First-principles data

Task: estimate the r2SCAN+rVV10 result for triclinic S₃Sb₁₆Se₂₁(0 0 1) in P1̄, No. 2.
Answer: surface energy 0.21 J/m^2

Q: What does r2SCAN+rVV10 give for the (20-1) surface of CaHo2Te2Se2 in P2/m?
A: The surface energy is 0.68 J/m^2.

Q: What does r2SCAN give for tetragonal Nb₄SiZn(1 1 1) in P4/mcc, No. 124?
A: The surface energy is 2.48 J/m^2.

Q: What does PBEsol give for hexagonal AsCrTi(0001) in P6̄2m, No. 189 (spin-restricted)?
A: The surface energy is 2.54 J/m^2.

Q: What does r2SCAN+rVV10 give for monoclinic Bi₄S₅Te(2 0 1̄) in Cm, No. 8?
A: The surface energy is 0.43 J/m^2.

Task: estimate the r2SCAN result for monoclinic In₂LaPd₂(0 1 3) in P2₁/m, No. 11.
Answer: surface energy 1.02 J/m^2

Task: estimate the r2SCAN+rVV10 result for monoclinic Bi₄InS₇(1 0 1) in Cm, No. 8.
Answer: surface energy 0.29 J/m^2

Q: What does r2SCAN+rVV10 give for tetragonal CaSn₄Te₅(1 1 4) in I4/mmm, No. 139?
A: The surface energy is 0.38 J/m^2.

Q: What does r2SCAN+rVV10 give for monoclinic Ag₂MgS₄Si(0 1 1) in Pc, No. 7?
A: The surface energy is 0.51 J/m^2.

Q: What does r2SCAN give for trigonal Ir₂MoTi₃(0001) in P3̄m1, No. 164?
A: The surface energy is 2.87 J/m^2.

Q: What does PBEsol give for orthorhombic As₂SSc₃(0 1 0) in Immm, No. 71?
A: The surface energy is 0.73 J/m^2.

Q: What does r2SCAN give for the (0001) surface of La6Ir2Pt in P-31m?
A: The surface energy is 0.69 J/m^2.